| Compound | System | Functional | Remark | ⁷⁵As nuclear quadrupole coupling constant [MHz] | Spin-up minus spin-down electron count in the atom's Voronoi cell [electrons] |
|---|---|---|---|---|---|
| cubic GaAs | B-O pair (B_{Ga}–O_{As}), charge 0, spin 1/2, about C3v symmetry, nucleus: As with 4 Ga at 2.45 to 2.46 Å, 5.85 Å from the atom with the most spin, mean of 3 alike | r2SCAN on HSE06 geometries | this charge is never the stable one | 4.03 | 0.021 |